SnCd<sub>3</sub>Te<sub>4</sub> (space group P4/mmm) by GGA-PBE => single-crystal elastic constant C33 91.39 GPa, single-crystal elastic constant C44 18.55 GPa, ν<sub>VRH</sub> 0.297, longitudinal acoustic velocity (polycrystalline average) 3.293 km s⁻¹, transverse elastic wave velocity in the polycrystal 1.771 km s⁻¹, Debye temperature from elastic wave velocities 190.1 K
Li6O2ClBr (space group P4/mmm) by PBEsol+D3(BJ) => single-crystal elastic constant C33 108.9 GPa, single-crystal elastic constant C44 51.65 GPa, ν<sub>VRH</sub> 0.185, longitudinal acoustic velocity (polycrystalline average) 6.613 km s⁻¹, transverse elastic wave velocity in the polycrystal 4.112 km s⁻¹, Debye temperature from elastic wave velocities 599.8 K